Simulation summary

| Compound | Symmetry | Method | Computed E$_g$ [eV] |
|---|---|---|---|
| Tl$_2$Au$_2$P$_2$Se$_6$ | C2/m, monoclinic | HSE06 | 1.61 |
| Ni$_2$GeF$_8$ | C2/m, monoclinic | HSE06 | 6.04 |
| cadmium indium uranium chloride CdIn2UCl8 | P2/m, #10 | HSE06 | 2.26 |
| Cs$_2$ScTe$_3$ | Cmcm, orthorhombic | HSE06 | 0.00 |